Within HISS, interstitial hydrogen in amorphous indium tungsten oxide (In:W = 14:1) (N = 156 atoms, sample 4, E_F − E_CBM = 0, with respect to ½H2) (remark: a learned potential made the glass; not checked against measurements; corrected for the glass's own relaxation) is found to have a formation energy at the most stable site (charge -1, counting only the hydride at -1) of 0.33 eV.
Within HISS, interstitial hydrogen in amorphous gallium zinc oxide (Ga:Zn = 5:1) (N = 174 atoms, sample 6, E_F − E_CBM = 0, with respect to ½H2) (remark: a learned potential made the glass; not checked against measurements; includes a lasting rearrangement of the glass) is found to have a formation energy at the most stable site (charge -1, as a hydroxyl beside two trapped electrons) of -0.61 eV.
interstitial H in amorphous In-Si oxide (In:Si = 14:1) (152-atom sample no. 1, Fermi level at the conduction band minimum, against ½H2) was studied in DFT (r2SCAN) (remark: a learned potential made the glass; not checked against measurements; the trap may ionise in a larger cell), where its formation energy at the most stable site (charge -1, as a hydroxyl beside two trapped electrons) equals 1.37 eV.
Within HISS, amorphous indium aluminum zinc oxide (In:Al:Zn = 3:1:2 in atomic ratio) with interstitial hydrogen (N = 154 atoms, sample 6, E_F − E_CBM = 0, with respect to ½H2) (remark: a learned potential made the glass; not checked against measurements) is found to have a formation energy at the most stable site (charge +1) of -0.67 eV and a formation energy at the most stable site (charge -1, counting only the hydride at -1) of 0.28 eV.
Within HISS, interstitial hydrogen in amorphous tin zinc oxide (Sn:Zn = 1:2) (N = 154 atoms, sample 4, E_F − E_CBM = 0, with respect to ½H2) (remark: a learned potential made the glass; not checked against measurements) is found to have a formation energy at the most stable site (charge +1) of -0.70 eV, a formation energy at the most stable site (charge -1, counting only the hydride at -1) of 0.39 eV and a formation energy at the most stable site (charge -1, as a hydroxyl beside two trapped electrons) of -0.17 eV.
an O vacancy in amorphous Ga-Zn oxide (Ga:Zn = 1:2) (156-atom sample no. 3, Fermi level at the conduction band minimum, against ½O2) was studied in HISS (remark: a learned potential made the glass; not checked against measurements; corrected for the glass's own relaxation), where its formation energy at the most stable site (charge +2) equals 4.22 eV.
interstitial hydrogen in amorphous indium hafnium oxide (In:Hf = 5:1) (N = 155 atoms, sample 5, E_F − E_CBM = 0, with respect to ½H2) was studied in HSE06 (relaxed in HSE06) (remark: a learned potential made the glass; not checked against measurements), where its formation energy at the most stable site (charge +1) equals -0.97 eV, its formation energy at the most stable site (charge -1, counting only the hydride at -1) equals 0.67 eV and its formation energy at the most stable site (charge -1, as a hydroxyl beside two trapped electrons) equals 0.21 eV.
Within DD-PBE0, interstitial hydrogen in amorphous indium tin oxide (In:Sn = 5:1) (N = 155 atoms, sample 1, E_F − E_CBM = 0, with respect to ½H2) (remark: a learned potential made the glass; not checked against measurements; includes a lasting rearrangement of the glass) is found to have a formation energy at the most stable site (charge -1, as a hydroxyl beside two trapped electrons) of 0.36 eV.